Simulation summary

Task: estimate the DFT-PBEsol result for CdNaBr3 in No. 148.
Answer: second-order elastic constant C33 31.20 GPa, second-order elastic constant C44 7.97 GPa, VRH Poisson's ratio 0.356, polycrystalline longitudinal sound velocity 2.841 km s⁻¹, transverse sound velocity v_t of the polycrystalline aggregate 1.342 km s⁻¹ and Debye temperature derived from elastic moduli 146.9 K

Q: What does hybrid DFT (HSE06) give for CuAlCaS3 in No. 63?
A: The calculated band gap is 2.21 eV.

Q: What does PET-OMat-S (machine-learned potential) give for Ga2Li2Y in No. 139?
A: The cell volume per atom is 18.7 Å³/atom.

Q: What does DFT (r2SCAN) give for Ta2HgO6 in No. 136?
A: The bulk elastic modulus is 200 GPa.

Task: estimate the PET-MAD-S 1.6 (machine-learned potential) result for Sn2Cd2SeTe3 in C2/m.
Answer: lowest zone-center optical phonon frequency (negative if imaginary) -38.09 cm-1

Task: estimate the r2SCAN+D3(BJ) result for TaS2 in No. 166.
Answer: density of states within about 0.2 eV of the Fermi energy 0.503 states/eV per atom and mean Fermi velocity ⟨v_F⟩ 5.319 10⁵ m/s

Q: What does PET-MAD-S 1.6 (machine-learned potential) give for WTi2B2 in No. 127?
A: The lowest zone-center optical phonon frequency (negative if imaginary) is 141.2 cm-1.

Q: What does DFT-PBEsol give for InCoSb in F-43m?
A: The lowest zone-center optical phonon frequency (negative if imaginary) is 144.8 cm-1.

Q: What does PET-MAD-S 1.6 (machine-learned potential) give for Hf6N6TeS2 in P-31m?
A: The formation enthalpy is -1.87 eV/atom.

Task: estimate the DFT-PBEsol result for BaCuPSe4 in I-4.
Answer: calculated E_g (direct) 1.168 eV

Q: What does hybrid DFT (HSE06) give for IrZnBr6 in No. 147?
A: The calculated band gap is 0.00 eV.

Q: What does PET-OMAD-S (machine-learned potential) give for PbMg2Se2Te in Immm?
A: The cell volume per atom is 25.2 Å³/atom.

Q: What does WC give for NbBiSr2O6 in No. 12?
A: The calculated E_g (direct) is 2.073 eV.

Task: estimate the rev-vdW-DF2 result for Ti3S4Te2 in No. 164 (-2.25% isotropic strain within the (0001) plane).
Answer: density of states within about 0.2 eV of the Fermi energy 0.432 states/eV per atom, ΔE vs. the undeformed cell 10.75 meV atom⁻¹ and direction-averaged in-plane stress σ_ip (positive for tension) -3.390 GPa

Task: estimate the AM05 result for TiNi4S4 in I-42m.
Answer: density of states within about 0.2 eV of the Fermi energy 0.794 states/eV per atom

Q: What does MACE-MPA-0 (machine-learned potential) give for SnCo2Zr2 in No. 127 (-1.5% strain applied along the [001] axis)?
A: The ΔE vs. the undeformed cell is 1.129 meV atom⁻¹ and the uniaxial tensile stress (negative in compression) is -1.473 GPa.

Task: estimate the DFT (r2SCAN) result for Sc2AlSb in Cmcm.
Answer: formation enthalpy -0.74 eV/atom

Task: estimate the rev-vdW-DF2 result for Ru2ZrHfN4 in No. 156.
Answer: lattice constant a 3.181 Å, c lattice constant 11.77 Å, crystal density 8.499 g/cc and average distance from each atom to its closest neighbor 2.044 Å

Task: estimate the PBEsol+D3 result for K2GeI6 in No. 87.
Answer: formation enthalpy -1.28 eV/atom

Task: estimate the DFT-PBEsol result for TaOF2 in No. 123.
Answer: Debye temperature derived from elastic moduli 379.3 K

Q: What does hybrid DFT (HSE06) give for Al2MgB6 in No. 191?
A: The calculated band gap is 0.00 eV.

Task: estimate the DFT (r2SCAN) result for Ta2ZrC3 in No. 139.
Answer: lattice constant a 3.214 Å, c lattice constant 13.60 Å, crystal density 11.56 g/cc, average distance from each atom to its closest neighbor 2.238 Å, shortest Ta–X distance (X in the first shell) 2.222 Å and largest Ta–ligand distance in the first coordination shell 2.273 Å

Task: estimate the hybrid DFT (HSE06) result for ZnCd3S3Se in No. 160 (in the unit cell of Pb3ZnS3Se).
Answer: calculated E_g (direct) 1.059 eV

Q: What does r2SCAN+SOC give for FeIr2Zn in P4/mmm (+1% biaxial strain in the (001) plane)?
A: The density of states within about 0.4 eV of the Fermi energy is 0.682 states/eV per atom, the maximum local spin moment is 2.982 μB and the highest atom-resolved orbital moment m_L in absolute value is 0.091 μB.

Task: estimate the SevenNet-0+D3(BJ) (machine-learned potential) result for InAg2SbSe4 in No. 5.
Answer: cell volume per atom 28.8 Å³/atom

Task: estimate the OFR2 result for Sn2FeNb6 in No. 189.
Answer: density of states within about 0.2 eV of the Fermi energy 0.760 states/eV per atom

Task: estimate the DFT (r2SCAN) result for Rh8IrRuV2 in No. 12.
Answer: cell volume per atom 13.6 Å³/atom

Task: estimate the Stillinger-Weber (force field) result for Cd4ZnSeTe4 in I-4m2.
Answer: second-order elastic constant C44 24.20 GPa, VRH Poisson's ratio 0.300, polycrystalline longitudinal sound velocity 3.595 km s⁻¹, transverse sound velocity v_t of the polycrystalline aggregate 1.922 km s⁻¹ and Debye temperature derived from elastic moduli 202.4 K

Task: estimate the DFT-PBEsol result for MnNa3Cl5 in No. 140.
Answer: lowest zone-center optical phonon frequency (negative if imaginary) -72.11 cm-1

Q: What does hybrid DFT (HSE06) give for Bi2Ge2O7 in No. 227 (in the unit cell of Bi2Sn2O7)?
A: The average distance from each atom to its closest neighbor is 2.096 Å and the ⟨d⟩ from the Ge site to its 6 NNs is 2.020 Å.

Task: estimate the DFT-PBEsol result for HfZrSi2 in P4/mmm (+1% uniaxial strain along [100]).
Answer: density of states within about 0.2 eV of the Fermi energy 0.245 states/eV per atom, mean Fermi velocity ⟨v_F⟩ 3.839 10⁵ m/s, ΔE vs. the undeformed cell 0.600 meV atom⁻¹ and uniaxial tensile stress (negative in compression) 0.872 GPa

Q: What does HSEsol give for AgCu2AsSeS3 in No. 8?
A: The calculated E_g (direct) is 0.774 eV.